According to r²SCAN+rVV10, rhombohedral Bi(0001)/orthorhombic Al4CO4(110) (remark: this method failed a lab check: work of separation) has a work per unit area to separate the interface into two free surfaces of 0.284 J m⁻².
According to r²SCAN+rVV10, Cmcm HfSi2(021) on Cmcm ZrSi2(021) has a work per unit area to separate the interface into two free surfaces of 3.41 J m⁻², a shortest nearest-neighbour distance across the interface of 2.40 Å and a ΔΦ (film relative to the substrate) of 0.0338 eV.
According to r²SCAN+rVV10, trigonal Hf2N2S(0001)/6H SiC(0001)A, fit 2 has a work per unit area to separate the interface into two free surfaces of 4.51 J m⁻², a shortest nearest-neighbour distance across the interface of 1.75 Å and an interface dipole potential of 1.54 eV.
At the r²SCAN+rVV10 level, Cd(0001) on YOF(0001) (rhombohedral oxyfluoride structure) (remark: this method failed a lab check: a work of adhesion's change between two substrates) shows a reversible work per unit area to separate the interface into two free surfaces of 0.370 J m⁻², an interfacial work of adhesion (bounded above by 2γ of the metal) of 0.372 J m⁻² and an equilibrium wetting angle θeq of 101 deg.